Simulation summary

When an ordered monolayer of the alkene C8H8 (Si-H* + R-CH=CH2 → Si-CH2CH2R*, R = phenyl) on hydrogen-terminated silicon (111) surface with a single hydrogen atom on every outermost silicon atom (3.91 molecules per square nanometre, with 2 in the computational cell) is calculated with optB88-vdW on rev-vdW-DF2 geometries (remark: not checked against measurements), the average reaction energy per adsorbate (uncoated surface and gas as reference, negative = favourable) is -1.81 eV.